Computed values

Crystal; Theory; Remark; Segregation energy from its most stable site in bulk Rh (negative if bound) [eV]
Au diffusion along the Σ5 (310)[001] symmetric tilt grain boundary in fcc Rh; RPBE; the same calculation in r2SCAN missed its lab check; -0.59